{"compound": "amorphous Ga-Zn oxide (Ga:Zn = 1:2)", "system": "O atom (bonded to 4 Zn; 3.39 Å from the defect) at an O vacancy (charge 0; the missing O was bonded to 1 Ga and 2 Zn; nearest metals Ga at 1.5 Å, Zn at 1.6 Å, Zn at 2.0 Å, Ga at 3.1 Å and Zn at 3.6 Å)", "method": "HSE06 on r2SCAN geometries", "remark": "such values missed their lab check; a learned potential made the glass", "quadrupole coupling C_Q of ¹⁷O [MHz]": 2.45}
{"compound": "bare W(110)", "system": "reaction [C2H6N]* + Hf(OiPr)4 → OiPr* + [C2H6N]Hf(OiPr)3 (Hf(OiPr)4 = tetraisopropoxohafnium) at a full inhibitor layer of bis(dimethylamino)dimethylsilane (bound by SiMe2(NMe2)2 → SiC4H12N* + C2H6N*; 1.3 per nm²), 1.48 nm² cell, gas at 10 Pa", "method": "transition-state theory on r2SCAN+rVV10", "remark": "not checked against measurements; from a constrained structure, not a true saddle; with estimated vibrations", "log10 of the net rate per site in s⁻¹, ignoring competing reactions (150 °C)": -17.0, "log10 of the net rate per site in s⁻¹, ignoring competing reactions (250 °C)": -14.9, "log10 of the net rate per site in s⁻¹, ignoring competing reactions (350 °C)": -13.4}